First-principles data

When a neutral vacancy on the yttrium sublattice in CaLa$_9$Y$_2$ [P4/mmm] (24 atoms per supercell) is calculated with WC, the DOS within ~0.4 eV of E$_F$ is 1.595 states/eV per atom.

We ran LDA on a neutral vacancy on the nitrogen sublattice in InGaNAs [Pmm2] (relative to the pure elements, supercell of 32 atoms) (remark: doubtful: it includes the strain energy of another functional's geometry) and found that its E$_f$ is 0.51 eV.